Computed values

| Formula | Symmetry | Case | Functional | Remark | Electron effective mass m* [m_e] |
|---|---|---|---|---|---|
| ZrSn3S8 | - | free-standing 2D crystal, in-plane εxx = εyy = -2.4% | GGA-PBE | - | 0.32 |
| W2Se3S | - | sheet, +1% biaxial strain in its plane | GGA-PBEsol | - | 0.33 |
| MoWSSe3 | P3m1, trigonal | +3% strain applied along the [0001] axis | GLLB-SC | - | 0.75 |
| MgO | Fm-3m | +3% uniaxial strain along [111] | GGA-PBEsol | - | 0.33 |
| SnGe5N8 | F-43m | - | WC | - | 0.14 |
| silver orthovanadate (Ag3VO4) | P-1, triclinic | +3% biaxial strain parallel to (001), zero out-of-plane strain | GGA-PBEsol | doubtful: it relaxed to a cell whose proportions differ from the given one's by over 8% | 1.49 |
| Si5Ge7 | P3 | - | LDA | doubtful: the gap is so narrow that the bands may be inverted | 0.22 |
| SnSi2GeSe8 | P2 | - | GGA-PBEsol | - | 0.43 |
| HfZr2O6 | Immm, orthorhombic | - | LDA | - | 0.76 |
| CdSn3O4 | - | free-standing 2D crystal | PW91 | - | 2.45 |
| HfWO5 | I4mm, tetragonal | - | revPBE | doubtful | 0.46 |
| Sc2GaAlN4 | R3m, rhombohedral | at 3 GPa | GGA-PBE | - | 0.38 |